formula	case	theory	remark	0/-2 CTL referenced to the VBM of amorphous InGaZnO$_4$ [eV]
O interstitial near the amorphous SiO$_2$/amorphous InGaZnO$_4$ interface	1.2 Å into the amorphous InGaZnO4 from interface 1, bonded to 1 In + 1 O at charge +2, bonded to 2 Ga + 1 In at charge -2	HISS	one site in one model; the defect moves or rebonds away from this site; not converged with the cell's size; the same calculation in HSE06 missed its lab check	2.41